First-principles data

compound; space group; case; functional; remark; result
ordered Zr0.5Ti0.5O2; Pmma; Nb_Ti, dopant: Nb, 25%; DFT-PBE; doubtful; "net μ_spin per cell 0.250 μB; largest atomic spin magnetic moment 0.092 μB"
β-Ge3N4; P63/m; C_N (site 1 of 2), 1-in-16 replacement; PBE+D3(BJ); -; "net μ_spin per cell 1 μB; largest atomic spin magnetic moment 0.246 μB"
cadmium zinc sulfide Cd2ZnS3; Imm2; neutral v_Cd, supercell of 30 atoms; DFT-PBE; doubtful: the moment doesn't fit the electron count, so bands are partly filled on this k-mesh; "net μ_spin per cell 1.169 μB; largest atomic spin magnetic moment 0.154 μB"
gallium aluminum nitride GaAl2N3; P63mc; neutral v_N (next to 1 Al and 3 Ga), supercell of 48 atoms; DFT-PBE; doubtful; "net μ_spin per cell 0.125 μB; largest atomic spin magnetic moment 0.006 μB"
InGaAs2; P3m1; neutral As interstitial, 36-atom cell; DFT-HSE06; doubtful; net μ_spin per cell 1 μB
β′-MoO3; -; vanadium substitutional on molybdenum (site 2 of 2), 1-in-8 replacement; DFT-PBEsol; doubtful; "net μ_spin per cell 0.243 μB; largest atomic spin magnetic moment 0.032 μB"
calcium carbide CaC2; I4/mmm; neutral v_C, supercell of 48 atoms; DFT-r2SCAN; doubtful: the moment doesn't fit the electron count, so bands are partly filled on this k-mesh; "net μ_spin per cell 2.148 μB; largest atomic spin magnetic moment 1.527 μB"
ordered AlSe0.75S0.25; P3m1; Sn_Al (site 2 of 4), 1-in-16 replacement; PBE+D3; doubtful; "net μ_spin per cell 0.111 μB; largest atomic spin magnetic moment 0.004 μB"
calcium magnesium fluoride CaMgF4; Cmmm; Sb_Mg, 1-in-4 replacement; PBE+D3(BJ); -; "net μ_spin per cell 1 μB; largest atomic spin magnetic moment 0.998 μB"
ordered Ge0.5Si0.5O2; Cmmm; neutral v_Ge, supercell of 24 atoms; AM05; doubtful: the moment doesn't fit the electron count, so bands are partly filled on this k-mesh; "net μ_spin per cell 3.098 μB; largest atomic spin magnetic moment 0.608 μB"
ordered GeAs0.5P0.5; -; Si_As (site 3 of 3) in a sheet, dopant: Si, 16.7%; PBE+D3(BJ); -; "net μ_spin per cell 1 μB; largest atomic spin magnetic moment 0.518 μB"
Al3GaO6; Cm; Ge substituting for Ga, 1 in 4; DFT-PBE; -; "net μ_spin per cell 0.926 μB; largest atomic spin magnetic moment 0.182 μB"
InGa2Al3N6; Cm; neutral N vacancy (site 2 of 6), 36-atom cell; r²SCAN+D3(BJ); doubtful: the moment doesn't fit the electron count, so bands are partly filled on this k-mesh; "net μ_spin per cell 0.554 μB; largest atomic spin magnetic moment 0.033 μB"
CaCl2-type TiO2; Pnnm; H substituting for O, under -1.5% of biaxial strain in the (100) plane, 6.25% H; DFT (LDA); doubtful; "net μ_spin per cell 0.000 μB; largest atomic spin magnetic moment 0.000 μB"
ordered Mg0.5Cd0.25Zn0.25O; P4/mmm; Cu_Mg, 1-in-8 replacement; DFT-PBE; doubtful: the moment doesn't fit the electron count, so bands are partly filled on this k-mesh; "net μ_spin per cell 0.792 μB; largest atomic spin magnetic moment 0.460 μB"
Cd3SeTe2; Cm; Sb_Se, 1-in-5 replacement; DFT-PBE; doubtful; "net μ_spin per cell 0.217 μB; largest atomic spin magnetic moment 0.032 μB"